First-principles data

According to r2SCAN on HSE06 geometries, the P_Si–Ge_Si complex in alpha-quartz silicon dioxide (P3221) (charge 0, spin 1/2, about C1 symmetry, nucleus: O with 1 Si at 1.61 Å and 1 Ge at 1.83 Å, 1.83 Å from the atom with the most spin) (remark: this charge is never the stable one; the sign means little, as η is near 1) has a quadrupole coupling eQVzz/h of ¹⁷O of -4.14 MHz.
According to r2SCAN on HSE06 geometries, the point defect N_O in polar orthorhombic hafnium dioxide (Pca21) (charge 0, spin 1/2, on the O site with 3 Hf at a mean 2.10 Å, about C1 symmetry, nucleus: O with 3 Hf at 2.03 to 2.14 Å, 2.81 Å from the atom with the most spin) (remark: the electron may be partly the host's own) has a quadrupole coupling eQVzz/h of ¹⁷O of 1.83 MHz and a net spin on the atom (in its Voronoi cell) of 0.024 electrons.